Calculated properties

According to HSE06, VRu2Zn [P4/mmm] (at 4 GPa) has a theoretical band gap of 0.00 eV.
According to r2SCAN+SOC, AgTlSe2 [I-42d] (on the lattice of AgInSe2) (remark: doubtful: so small a gap may close between the k-points) has a theoretical band gap of 0.03 eV. Experimentally, unstrained AgTlSe2 (phase not stated) has a band gap of 0.72 eV.
According to optB88-vdW, BaBi2ZrO6 [R-3] has a theoretical band gap of 2.45 eV.
At the TPSS level, ordered Hf0.5Ti0.5Se2 [C2/c] shows a DOS within ~0.4 eV of E_F of 0.256 states/eV per atom.